Calculated properties

| crystal | symmetry | functional | result |
|---|---|---|---|
| Ti2PtP2 | P63/mmc | r2SCAN | reflectance (450 nm) 49 %; reflectance (550 nm) 47 %; reflectance (633 nm) 54 %; reflectance (650 nm) 54 % |
| Cs₂CeAs₂O₆ | C2/m | r²SCAN+rVV10 | calculated least direct gap 1.33 eV |
| Ca₃ScZn₄ | P4/mmm | r2SCAN | shear modulus 31.1 GPa; Young's modulus 75.7 GPa; Poisson ratio 0.22; density 3.91 g/cm³; hydrostatic bulk modulus 44.7 GPa; universal anisotropy index 0.62 |
| Ni₁₂Ga₃Sn | P4/mmm | r2SCAN | electrons per atom (filled shells, Ni 3d) 8.9; band centre from the Fermi level (filled shells, Ni 3d) -1.94 eV; electrons per atom (filled shells, Ga 4s) 1.3; band centre from the Fermi level (filled shells, Ga 4s) -7.39 eV; electrons per atom (filled shells, Ga 4p) 2.5; band centre from the Fermi level (filled shells, Ga 4p) -4.32 eV |
| Gd₆OsO₁₂ | R-3 | r2SCAN | effective density of valence states at 300 K 1.9e+20 per cm³; distance to the next valence band of its spin 0.09 eV; distance to the valence top of the other spin 0.97 eV |
| Cs3Ag2PuCl9 | P-3m1 | r²SCAN+U | band centre from the Fermi level (filled shells, Pu 5f) -1.99 eV; electrons per atom (filled shells, Cl 3p) 5.5; band centre from the Fermi level (filled shells, Cl 3p) -2.79 eV |
| RbAl(NH₂)₄ | P4/n | r²SCAN+rVV10 | shear modulus 13.0 GPa; Young's modulus 32.0 GPa; Poisson ratio 0.23; density 2.20 g/cm³; hydrostatic bulk modulus 19.3 GPa; universal anisotropy index 0.53 |
| NbCo₆Al₅ | Cmmm | r2SCAN | log moment slope with log volume 2.30; hydrostatic bulk modulus 178 GPa |
| MgMnO₂ | Fd-3m | r2SCAN | Neel temperature 12 K |
| AgRhIO₆ | P-31c | r2SCAN | energy of formation -0.45 eV per atom |
| Tl2MnPuCl8 | P2/m | r²SCAN+U+rVV10 | electron mass (at 3° from a) 16 m_e |
| K2NbO3F | I4mm | r2SCAN | hole mass (in the ab plane) 1.1 m_e |
| Rb₂K₂ZnSb₂ | R-3m | HSE06 | calculated least direct gap 1.47 eV; calculated band gap with spin-orbit coupling 1.29 eV; calculated least direct gap with spin-orbit coupling 1.29 eV |
| Mg₅Au₂ | C2/c | r2SCAN | plasma frequency 4.73 eV; rms Fermi velocity 7.63 ×10⁵ m/s; resistivity times mean free path 18.0 ×10⁻¹⁶ Ω m²; lowest plasma frequency 4.20 eV; highest plasma frequency 5.44 eV; resistivity times mean free path along best axis 14.5 ×10⁻¹⁶ Ω m² |
| Ti₈NiPd₃ | P4/mmm | r2SCAN | interband ε2 (0.5 eV) 42; interband ε2 (0.75 eV) 41; interband ε2 (1 eV) 40; interband ε2 (1.25 eV) 37; interband ε2 (1.5 eV) 38; interband ε2 (2 eV) 25 |
| V₅Mn₄Rh | P4/mmm | r²SCAN with spin–orbit coupling | magnetic anisotropy constant -0.16 MJ/m³; magnetic anisotropy energy -0.015 meV per magnetic atom |